{"compound": "initially bare Si(100), with buckled dimers (p(2×2)), after adding 10.2 Cl per nm²", "system": "one impact of a neutral 15 eV Ar atom, incident along the normal, on a line that passes 1.55 Å from Cl 0.7 Å below the top and 1.81 Å from Cl 1.9 Å below the top, slab at 0 K, depths below the host's highest atom, negative above it", "method": "r²SCAN molecular dynamics", "remark": "the total energy wasn't well conserved; one trajectory, not a mean", "instantaneous slab kinetic energy (t = 1.3 fs) [eV]": 0.00, "instantaneous slab kinetic energy (t = 8.9 fs) [eV]": 0.00, "instantaneous slab kinetic energy (t = 16.6 fs) [eV]": 0.01, "instantaneous slab kinetic energy (t = 24.6 fs) [eV]": 0.25, "instantaneous slab kinetic energy (t = 29.9 fs) [eV]": 1.01, "instantaneous slab kinetic energy (t = 33.6 fs) [eV]": 1.87}